Simulation summary

Compound; Symmetry; System; Theory; E_vac − E_CBM [eV]
Ag2GeS3(1 0 0) surface; Imm2, No. 44; film thickness 7.6 Å; BEEF-vdW; 4.42
BiBr6CdCs(11-20) surface; P312, No. 149; film thickness 3.6 Å; DFT-HSE06; 3.60
Ba2Li3N4Nb(0 0 1) surface; C2/c, No. 15; film thickness 9.6 Å; DFT-PBEsol; 1.36
Sr2YTaO6; P21/c; (010) surface, 11.7 Å film; BEEF-vdW; 2.58